Computed values

rhombohedral Li₄TaNb₃O₁₂ in R3; Boltzmann equation in the hybrid HSE06; off-diagonal share of the lattice thermal conductivity at 300 K in an HSE06 BTE calculation: 19.36 %; max/min LTC anisotropy at 300 K (DFT-HSE06 + BTE): 1.11; lowest principal lattice thermal conductivity (LTC) at 300 K from an HSE06 phonon BTE calculation: 3.16 W/(m·K); mean frequency-normalised phonon linewidth at 300 K from HSE06 Boltzmann transport: 3.44 %; Tr(κph)/3 at 300 K at the HSE06 level: 3.3 W/(m·K)
monoclinic Cu₂In₂Se₃S in C2; Boltzmann equation in the hybrid HSE06; off-diagonal share of the lattice thermal conductivity at 300 K in an HSE06 BTE calculation: 1.84 %; max/min LTC anisotropy at 300 K (DFT-HSE06 + BTE): 1.15; lowest principal lattice thermal conductivity (LTC) at 300 K from an HSE06 phonon BTE calculation: 5.29 W/(m·K); HSE06 average phonon linewidth-to-frequency ratio at 300 K: 3.1 %; mean phonon thermal conductivity at 300 K from Boltzmann transport with the HSE06 hybrid functional: 5.60 W/(m·K)
rhombohedral CaFeSn(PO₄)₃ in R3c; Boltzmann equation in the hybrid HSE06; off-diagonal share of the lattice thermal conductivity at 300 K in an HSE06 BTE calculation: 27.37 %; mean frequency-normalised phonon linewidth at 300 K from HSE06 Boltzmann transport: 3.63 %
triclinic HfZr₃O₈ in P1; Boltzmann equation in the hybrid HSE06; off-diagonal share of the lattice thermal conductivity at 300 K in an HSE06 BTE calculation: 6.00 %; max/min LTC anisotropy at 300 K (DFT-HSE06 + BTE): 1.17; lowest principal lattice thermal conductivity (LTC) at 300 K from an HSE06 phonon BTE calculation: 7.54 W/(m·K); mean frequency-normalised phonon linewidth at 300 K from HSE06 Boltzmann transport: 1.90 %; mean phonon thermal conductivity at 300 K from Boltzmann transport with the HSE06 hybrid functional: 8.07 W/(m·K); HSE06 mean lattice thermal conductivity κ_lat at 300 K including boundary scattering in 20 nm grains: 3.5 W/(m·K)
BiNbO4 in Pnna; Boltzmann equation in the hybrid HSE06; off-diagonal share of the lattice thermal conductivity at 300 K in an HSE06 BTE calculation: 17.78 %; max/min LTC anisotropy at 300 K (DFT-HSE06 + BTE): 1.31; HSE06 lattice thermal conductivity along the least conductive direction at 300 K: 2.50 W/(m·K); mean frequency-normalised phonon linewidth at 300 K from HSE06 Boltzmann transport: 3.01 %; mean phonon thermal conductivity at 300 K from Boltzmann transport with the HSE06 hybrid functional: 2.92 W/(m·K)
tetragonal LiYF₄; Boltzmann equation in the hybrid HSE06; off-diagonal share of the lattice thermal conductivity at 300 K in an HSE06 BTE calculation: 10.00 %; max/min LTC anisotropy at 300 K (DFT-HSE06 + BTE): 1.29; lowest principal lattice thermal conductivity (LTC) at 300 K from an HSE06 phonon BTE calculation: 4.81 W/(m·K); mean frequency-normalised phonon linewidth at 300 K from HSE06 Boltzmann transport: 2.20 %; Tr(κph)/3 at 300 K at the HSE06 level: 5.3 W/(m·K) [expt.: thermal conductivity 6 W/(m K) (single crystal)]
monoclinic Ga₄SnO₈ in C2/m; Boltzmann equation in the hybrid HSE06; off-diagonal share of the lattice thermal conductivity at 300 K in an HSE06 BTE calculation: 2.73 %; max/min LTC anisotropy at 300 K (DFT-HSE06 + BTE): 2.36; lowest principal lattice thermal conductivity (LTC) at 300 K from an HSE06 phonon BTE calculation: 8.26 W/(m·K); mean frequency-normalised phonon linewidth at 300 K from HSE06 Boltzmann transport: 1.42 %; Tr(κph)/3 at 300 K at the HSE06 level: 13.2 W/(m·K)
tetragonal ZnAl₂GeN₄ in I4̄2m; Boltzmann equation in the hybrid HSE06; off-diagonal share of the lattice thermal conductivity at 300 K in an HSE06 BTE calculation: 0.20 %; max/min LTC anisotropy at 300 K (DFT-HSE06 + BTE): 1.11; HSE06 lattice thermal conductivity along the least conductive direction at 300 K: 75.0 W/(m·K); mean frequency-normalised phonon linewidth at 300 K from HSE06 Boltzmann transport: 0.43 %; mean phonon thermal conductivity at 300 K from Boltzmann transport with the HSE06 hybrid functional: 80.77 W/(m·K)
Hf7TiO16 in P1; Boltzmann equation in the hybrid HSE06; off-diagonal share of the lattice thermal conductivity at 300 K in an HSE06 BTE calculation: 18.00 %; max/min LTC anisotropy at 300 K (DFT-HSE06 + BTE): 1.36; lowest principal lattice thermal conductivity (LTC) at 300 K from an HSE06 phonon BTE calculation: 2.98 W/(m·K); mean frequency-normalised phonon linewidth at 300 K from HSE06 Boltzmann transport: 2.50 %; Tr(κph)/3 at 300 K at the HSE06 level: 3.51 W/(m·K)
rhombohedral ZnBeS₂ in R3m; Boltzmann equation in the hybrid HSE06; off-diagonal share of the lattice thermal conductivity at 300 K in an HSE06 BTE calculation: 0.37 %; max/min LTC anisotropy at 300 K (DFT-HSE06 + BTE): 1.25; lowest principal lattice thermal conductivity (LTC) at 300 K from an HSE06 phonon BTE calculation: 22.39 W/(m·K); mean frequency-normalised phonon linewidth at 300 K from HSE06 Boltzmann transport: 0.76 %; Tr(κph)/3 at 300 K at the HSE06 level: 26.08 W/(m·K)
orthorhombic Tl₂PbVO₄ in Pnma; Boltzmann equation in the hybrid HSE06; off-diagonal share of the lattice thermal conductivity at 300 K in an HSE06 BTE calculation: 24.76 %; mean frequency-normalised phonon linewidth at 300 K from HSE06 Boltzmann transport: 4.76 %
Cs2RbGaOS2 in P21/c; Boltzmann equation in the hybrid HSE06; off-diagonal share of the lattice thermal conductivity at 300 K in an HSE06 BTE calculation: 42.60 %; max/min LTC anisotropy at 300 K (DFT-HSE06 + BTE): 1.23; lowest principal lattice thermal conductivity (LTC) at 300 K from an HSE06 phonon BTE calculation: 0.29 W/(m·K); mean frequency-normalised phonon linewidth at 300 K from HSE06 Boltzmann transport: 7.44 %; Tr(κph)/3 at 300 K at the HSE06 level: 0.33 W/(m·K)
monoclinic CsCuPTe₂Se in P2₁/c; Boltzmann equation in the hybrid HSE06; off-diagonal share of the lattice thermal conductivity at 300 K in an HSE06 BTE calculation: 20.00 %; max/min LTC anisotropy at 300 K (DFT-HSE06 + BTE): 3.71; lowest principal lattice thermal conductivity (LTC) at 300 K from an HSE06 phonon BTE calculation: 0.21 W/(m·K); mean frequency-normalised phonon linewidth at 300 K from HSE06 Boltzmann transport: 4.00 %; Tr(κph)/3 at 300 K at the HSE06 level: 0.46 W/(m·K)
orthorhombic Be₂AlPN₄ in Pmn2₁; Boltzmann equation in the hybrid HSE06; off-diagonal share of the lattice thermal conductivity at 300 K in an HSE06 BTE calculation: 0.20 %; max/min LTC anisotropy at 300 K (DFT-HSE06 + BTE): 1.35; lowest principal lattice thermal conductivity (LTC) at 300 K from an HSE06 phonon BTE calculation: 86.27 W/(m·K); mean frequency-normalised phonon linewidth at 300 K from HSE06 Boltzmann transport: 0.22 %; Tr(κph)/3 at 300 K at the HSE06 level: 103.6 W/(m·K)
tetragonal Sn₂GeSi in I4̄2d; Boltzmann equation in the hybrid HSE06; off-diagonal share of the lattice thermal conductivity at 300 K in an HSE06 BTE calculation: 0.37 %; max/min LTC anisotropy at 300 K (DFT-HSE06 + BTE): 1.05; lowest principal lattice thermal conductivity (LTC) at 300 K from an HSE06 phonon BTE calculation: 59.80 W/(m·K); mean frequency-normalised phonon linewidth at 300 K from HSE06 Boltzmann transport: 0.36 %; Tr(κph)/3 at 300 K at the HSE06 level: 61.9 W/(m·K)
rhombohedral Mg₃V₂O₈ in R3̄m; Boltzmann equation in the hybrid HSE06; off-diagonal share of the lattice thermal conductivity at 300 K in an HSE06 BTE calculation: 7.14 %; max/min LTC anisotropy at 300 K (DFT-HSE06 + BTE): 1.29; lowest principal lattice thermal conductivity (LTC) at 300 K from an HSE06 phonon BTE calculation: 6.52 W/(m·K); mean frequency-normalised phonon linewidth at 300 K from HSE06 Boltzmann transport: 1.88 %; Tr(κph)/3 at 300 K at the HSE06 level: 7.14 W/(m·K)